Computed values

According to DFT-LDA, Mo2Co2IrSi4 [No. 8] (remark: doubtful: it includes the strain energy of another functional's geometry) has an enthalpy of mixing ΔH_mix from the Imm2 end members Mo2Co3Si4 and Mo2Ir3Si4 of 26.38 meV atom⁻¹.